Within DFT-PBEsol, tetragonal MgTiZn2 (P4/mmm, #123) is found to have a density of states within about 0.4 eV of the Fermi level of 0.572 states/eV per atom.
Within hybrid DFT (HSE06), Eu replacing La (EuLa) (site 1 of 2) in triclinic La2W2O9 (P-1, #2) (sublattice concentration 1/4) is found to have a theoretical gap between filled and empty levels of 2.326 eV, a net spin moment of the cell of 6 μB and a largest spin moment on one atom of 5.905 μB.
A neutral Ba vacancy in Ba2Ag3ZnAl4 (P-4m2) (40-atom cell, from the pure elements) was studied in PET-MAD-S 1.6 (machine-learned potential), where its formation energy equals 3.4 eV.
The (11-20) surface of CoCu2Al4 (R-3m) (4.1 Å film) was studied in DFT (r2SCAN), where its work function equals 4.4 eV.